{"compound": "GdYO3", "space_group": "No. 62", "method": "r2SCAN", "nearest-neighbour Y–O distance [Å]": 2.21, "nearest-neighbour Gd–O distance [Å]": 2.24}
{"compound": "EuRh3B", "space_group": "Pm-3m", "method": "r2SCAN", "nearest-neighbour Rh–B distance [Å]": 2.11, "nearest-neighbour Eu–Rh distance [Å]": 2.98}
{"compound": "SnVO2", "space_group": "No. 166", "method": "r2SCAN", "nearest-neighbour V–O distance [Å]": 2.04, "nearest-neighbour Sn–O distance [Å]": 2.29}
{"compound": "C8H6Cl2HgN4", "space_group": "No. 13", "method": "r²SCAN+rVV10", "nearest-neighbour C–H distance [Å]": 1.08, "nearest-neighbour C–N distance [Å]": 1.33, "nearest-neighbour C–C distance [Å]": 1.39, "nearest-neighbour Hg–N distance [Å]": 2.45, "nearest-neighbour Hg–Cl distance [Å]": 2.61}
{"compound": "Sc3NiC4", "space_group": "No. 71", "method": "r2SCAN", "nearest-neighbour C–C distance [Å]": 1.46, "nearest-neighbour Ni–C distance [Å]": 2.06, "nearest-neighbour Sc–C distance [Å]": 2.35}
{"compound": "Ir2O5", "space_group": "C2/c", "method": "r2SCAN", "nearest-neighbour Ir–O distance [Å]": 1.87}
{"compound": "Ca4Bi2O", "space_group": "I4/mmm", "method": "r²SCAN+rVV10", "nearest-neighbour Ca–O distance [Å]": 2.36, "nearest-neighbour Ca–Bi distance [Å]": 3.22}
{"compound": "Cu5O2(PO4)2", "space_group": "P-1", "method": "r2SCAN", "nearest-neighbour P–O distance [Å]": 1.51, "nearest-neighbour Cu–O distance [Å]": 1.88}